First-principles data

DFT (PBEsol) run on Sc2Hf3N4 (P-3m1) finished: density of states within about 0.2 eV of the Fermi energy = 0.348 states/eV per atom
DFT (PBEsol) run on Li4BaBi2 (R-3m), (10-10) facet, slab thickness = 5.6 Å (remark: doubtful: the cells may differ in a second way, such as a distortion that only some of them made, so their differences needn't come from the stated change) finished: ionization potential (IP) = 3.1 eV
PBEsol+DMFT run on wolframite-type NiMoO4, substitutional cobalt impurity at the nickel site, 1 out of 4 (remark: not the ground state) finished: maximum long-time d-shell magnetic moment in the paramagnetic phase = 2.785 μ_B, largest instantaneous d-shell magnetic moment = 2.830 μ_B
DFT (r2SCAN) run on Sc5Pt4Zn (P4/mmm), Au substituting for Pt (next to 5 Pt, 8 Sc and 1 Zn), 1 in 16 finished: a-axis length = 3.359 angstrom, unit-cell parameter c = 15.86 angstrom, mean distance between the dopant and its 14 nearest neighbours = 3.064 angstrom, atomic volume change ΔΩ/Ω_0 = 0.445 %
DFT (r2SCAN) run on Sc3PtZn3Si2 (P-62m) finished: density of states within about 0.2 eV of the Fermi energy = 0.361 states/eV per atom
hybrid DFT (HSE06) run on MgZn6Te7 (R3m), neutral tellurium-on-zinc antisite (site 6 of 6), 42 atoms per supercell, pure elements as reference (remark: doubtful: it includes the strain energy of another functional's geometry) finished: formation energy = 3.3 eV
hybrid DFT (HSE06) run on Mg3ZnGa4 (Immm), (100) facet, slab thickness = 4.5 Å finished: calculated band gap = 0.0 eV
hybrid DFT (HSE06) run on Sc6ZnTe2 (P-62m), substitutional hafnium impurity at the scandium site (12-fold site), 1 out of 18 finished: density of states within about 0.4 eV of the Fermi energy = 0.703 states/eV per atom
BEEF-vdW run on Pt7Ni4 (P-1) finished: net magnetization = 0.5 μB per atom
SOGGA run on Ti8NiIrCo2 (I4/mmm) finished: calculated band gap = 0.0 eV
DFT (r2SCAN) run on Ti2SiMoC4 (P3m1) finished: a-axis length = 3.230 angstrom, unit-cell parameter c = 21.82 angstrom
DFT (PBEsol) run on VCrPt6 (P4/mmm), substitutional gold impurity at the platinum site (next to 8 Pt and 4 V), 1 out of 24 finished: density of states within about 0.4 eV of the Fermi energy = 0.966 states/eV per atom, spin polarization near the Fermi level = 58.72 %, net spin magnetic moment per cell = 15.91 μ_B, maximum spin magnetic moment on a single atom = 2.979 μ_B